With r2SCAN with HSE06 band edges, we obtain for oxygen replacing nitrogen in Hf2N2S (space group #71) (in the growth regime where the defect forms most readily) (remark: further charges may be stable) a formation energy at the VBM for charge state +1 of -1.88 eV and a formation energy at the VBM for charge state 0 of 1.31 eV.

With r2SCAN, we obtain for ZnMg2Ba5 (space group #55) a principal EFG component Vzz at the Mg site of 0.37 ×10²¹ V/m², a (Vxx − Vyy)/Vzz at the Mg site of 0.55, a Mg quadrupolar coupling constant CQ (absolute value) of 1.77 MHz, a highest-frequency Mg NQR line of 0.505 MHz, a principal EFG component Vzz at the Zn site of 3.23 ×10²¹ V/m² and a (Vxx − Vyy)/Vzz at the Zn site of 0.31.

Calculations on TaCoPd (space group Cmcm) with r2SCAN+SOC yield a MAE density of 1.17 MJ/m³ and an E_MAE of 0.31 meV per magnetic atom.

Calculations on WCaBO5 (space group #15) with r2SCAN+U shifted to the HSE06 gap yield an α_dir(589 nm) of 21 per μm.

With r2SCAN+SOC, we obtain for FeBaF6 (space group #139) a MAE density of -1.00 MJ/m³ and an E_MAE of -1.1 meV per magnetic atom.

With r2SCAN, we obtain for IrRuMn6 (space group #83) an Ir quadrupolar coupling constant CQ (absolute value) of 21.0 MHz and a highest-frequency Ir NQR line of 10.5 MHz.

With HSE06+SOC, we obtain for a GaN/InxGa1−xN (x = 0.1875) heterostructure, (10−10) orientation, at the in-plane lattice constant of GaN (remark: this method failed a lab check: barrier for holes) a band offset VBM(GaN) − VBM(In0.1875Ga0.8125N) of -0.167 eV.

Calculations on a platinum interstitial defect in cubic GaAs with HSE06 (remark: further charges may be stable) yield an E(0/+1) - E_VBM of 0.22 eV and an E_CBM - E(0/+1) of 1.13 eV.